Calculated properties

formula, symmetry, case, functional, remark, static dielectric constant, measured
BaSrAl₄S₄Se₄, C222, -, r2SCAN, -, 8, -
CsLiHfF₆, P312, -, r2SCAN, -, 6, -
LaYIn₂O₆, Pmn2₁, -, PBEsol, -, 23, -
Ga₂Si₂S₃O₃, P1, fixed Al₂Si₂S₃O₃ cell, PBEsol, -, 13, -
Ba₃SnS₄, Pmm2, under an applied pressure of 6 GPa, r2SCAN, -, 16, -
magnesium cyanamide, P6₃/mmc, -, r2SCAN, -, 8, -
SrCa₂As₂, P3̄m1, +2.4% biaxial strain parallel to (0001), r2SCAN+D3(BJ)-ATM, -, 13, -
Cd2GeSiAs2P2, C2, -, r2SCAN, doubtful, 14, -
CsRbH₄N₂, Pm, -, r2SCAN, -, 20, -
MgCd₂O₃, Cc, -, PBEsol, doubtful, 10, -
Bi2O2S, Pnnm, at 12 GPa, r2SCAN, -, 71, -
TaAsO₅, P4/nmm, -1.2% uniaxial deformation along [110], PBEsol, -, 17, -
dreyerite (bismuth vanadate), -, -0.8% biaxial strain parallel to (001), PBEsol, -, 35, "unstrained BiVO4 (monoclinic scheelite): static permittivity 68 (ceramic, at microwave frequency)"
chalcopyrite-type zinc germanium phosphide, -, -1% biaxial strain parallel to (001), r2SCAN, -, 12, "unstrained ZnGeP2 (chalcopyrite, I-42d): static permittivity 11.48"
Rb₂GeCl₂Br₄, C2/m, -, r2SCAN, doubtful, 7, -
SrPbSO6, P312, -, PBEsol, -, 15, -